crystal; system; method; remark; result
one Ca atom on suspended single-layer 1H-MoS2 with a pair of neighbouring V_S in the upper face; where it lands from above; r2SCAN+rVV10; this method missed its lab check; height above the mid-plane of the sheet 2.56 Å
one Mn atom on free-standing monolayer 1H-MoSe2 with O in place of one Se of the upper face; at the transition state for passing through; r2SCAN+rVV10; -; "height above the mid-plane of the sheet -0.28 Å; Bader partial charge of manganese 0.74 e; Hirshfeld magnetic moment of Mn 2.16 μ_B; net spin magnetization 1 μ_B; shortest Mn-O distance 2.16 Å; shortest Mn-Se distance 2.34 Å"
W adatom on free-standing single-layer hexagonal BN with an SW defect; where it lands from above; r2SCAN+rVV10; "this method missed its lab check; the atom heals the defect"; height above the mid-plane of the sheet 1.70 Å
single C atom on a freestanding h-BN monolayer with one N vacancy; the relaxed defect's two sides differ, and one is called the upper, where it lands from below; r2SCAN+rVV10; -; "height above the sheet's mid-plane -0.05 Å; AIM atomic charge q(C) -2.13 e; magnetic moment in the PAW sphere of C 0.31 μB; minimum guest-to-sheet carbon–boron distance r_min 1.50 Å; maximum atomic displacement Δr_max within the membrane 0.30 Å; total magnetic moment μ_tot (spin contribution) 1 μ_B"
one Cr atom on free-standing monolayer h-BN with a 21.8° tilt boundary of pentagons and heptagons, with N-N bonds; at its deepest site; r2SCAN+rVV10; -; "height above the mid-plane of the sheet -1.91 Å; Bader partial charge of chromium 1.10 e; Hirshfeld magnetic moment of Cr 3.85 μ_B; net spin magnetization 4 μ_B; shortest Cr-N distance 1.85 Å"
one Rh atom on free-standing monolayer 1H-MoS2 with one S vacancy in the upper face, at 4% biaxial tension; where it lands from below; r2SCAN+rVV10; this method missed its lab check; height above the mid-plane of the sheet -2.11 Å
one Ir atom on free-standing monolayer 1H-MoSe2 with O in place of one Se of the upper face; at its deepest site; r2SCAN+rVV10; -; "height above the mid-plane of the sheet 1.30 Å; Bader partial charge of iridium -0.34 e; Hirshfeld magnetic moment of Ir 0.26 μ_B; net spin magnetization 1 μ_B; shortest Ir-Mo distance 2.23 Å; shortest Ir-Se distance 2.34 Å"
single W atom on unsupported 1H-phase MoSe2 monolayer with a Mo vacancy and three of the Se atoms bonded to it also missing, cut from the upper face; where it lands from above; r2SCAN+rVV10; this method missed its lab check; height above the mid-plane of the sheet 0.16 Å
one In atom on a free-standing octahedral (1T) TiS2 monolayer missing one S atom from its upper face; where it lands from above; r2SCAN+rVV10; this method missed its lab check; height above the mid-plane of the sheet 2.89 Å
single Hf atom on bicrystalline freestanding monolayer h-BN, 21.8° tilt boundary, 5-7 ring structure with B-B bonds; where it lands from below; r2SCAN+rVV10; this method missed its lab check; height above the mid-plane of the sheet -1.84 Å
one Pt atom on free-standing monolayer 1H-TaS2 with O in place of one S of the upper face; at the transition state for passing through; rev-vdW-DF2; -; "height above the mid-plane of the sheet 0.82 Å; Bader partial charge of platinum -0.28 e; Hirshfeld magnetic moment of Pt 0.00 μ_B; net spin magnetization 0 μ_B; shortest Pt-S distance 2.34 Å; shortest Pt-Ta distance 2.49 Å"
single Al atom on freestanding GaSe monolayer with one Se vacancy in the top Se layer; where it lands from below; r2SCAN+rVV10; this method missed its lab check; height above the mid-plane of the sheet -4.32 Å
single Pt atom on freestanding monolayer 1H-MoTe2 with an O_Te substitutional defect in the upper face; where it lands from above; r2SCAN+rVV10; this method missed its lab check; height above the mid-plane of the sheet 1.62 Å
one Li atom on a free-standing octahedral (1T) HfS2 monolayer missing one S atom from its upper face; where it lands from below; r2SCAN+rVV10; this method missed its lab check; height above the mid-plane of the sheet -2.60 Å
one Ta atom on suspended single-layer 1H-WS2 with a pair of neighbouring V_S in the upper face; where it lands from above; r2SCAN+rVV10; this method missed its lab check; height above the mid-plane of the sheet 1.88 Å
one Mn atom on a free-standing octahedral (1T) HfSe2 monolayer missing one Se atom from its upper face; where it lands from below; r2SCAN+rVV10; this method missed its lab check; height above the mid-plane of the sheet -1.72 Å
single Mg atom on unsupported 1H-phase WSe2 monolayer with a W vacancy and three of the Se atoms bonded to it also missing, cut from the upper face; at the transition state for passing through; r2SCAN+rVV10; -; "height above the mid-plane of the sheet -0.40 Å; Bader partial charge of magnesium 1.60 e; Hirshfeld magnetic moment of Mg 0.02 μ_B; net spin magnetization 0 μ_B; shortest Mg-Se distance 2.46 Å; shortest Mg-W distance 3.07 Å"
single Li atom on unsupported 1H-phase MoSe2 monolayer with a Mo vacancy and three of the Se atoms bonded to it also missing, cut from the upper face; at the transition state for passing through; r2SCAN+rVV10; -; "height above the mid-plane of the sheet -0.76 Å; Bader partial charge of lithium 0.86 e; Hirshfeld magnetic moment of Li 0.02 μ_B; net spin magnetization 1 μ_B; shortest Li-Se distance 2.36 Å; E_def of the sheet 0.63 eV"
K adatom on free-standing single-layer hexagonal BN with an SW defect; where it lands from below; r2SCAN+rVV10; "this method missed its lab check; the atom heals the defect"; height above the mid-plane of the sheet -3.26 Å
single Cd atom on suspended single-layer 1H-TaS2 with one V_S in the top face; where it lands from above; rev-vdW-DF2; the same calculation in r2SCAN+rVV10 missed its lab check; height above the mid-plane of the sheet 2.11 Å
one Ta atom on free-standing monolayer 1T-TiS2 with one S vacancy in the upper face; at the transition state for passing through; r2SCAN+rVV10; -; "height above the mid-plane of the sheet -1.29 Å; Bader partial charge of tantalum 1.35 e; Hirshfeld magnetic moment of Ta 0.01 μ_B; net spin magnetization 3 μ_B; shortest Ta-S distance 2.24 Å; shortest Ta-Ti distance 2.67 Å"
single Mo atom on suspended single-layer 1H-NbS2 with one V_S in the top face; where it lands from below; rev-vdW-DF2; the same calculation in r2SCAN+rVV10 missed its lab check; height above the mid-plane of the sheet -2.15 Å
Ag adatom on free-standing single-layer hexagonal BN with an SW defect; at the transition state for passing through; r2SCAN+rVV10; the atom heals the defect; "height above the mid-plane of the sheet 1.83 Å; Bader partial charge of silver 0.69 e; Hirshfeld magnetic moment of Ag 0.14 μ_B; net spin magnetization 1 μ_B; shortest Ag-N distance 2.18 Å; shortest Ag-B distance 2.40 Å"
single Au atom on bicrystalline freestanding monolayer h-BN, 21.8° tilt boundary, 5-7 ring structure with N-N bonds; where it lands from below; r2SCAN+rVV10; this method missed its lab check; height above the mid-plane of the sheet -2.49 Å